DFT results

monoclinic Bi$_{2}$Sb$_{2}$Se$_{3}$Te$_{3}$ in Cm by HSE06@PBE -> theoretical band gap 0.50 eV
cubic perovskite BZO, vanadium at the Zr position, substituted fraction x = 1/8 by DFT (PBE) -> lattice constant a 4.198 Å, mean distance from the doped site to its 6 nearest neighbours 2.011 Å, change in volume per atom -2.154 %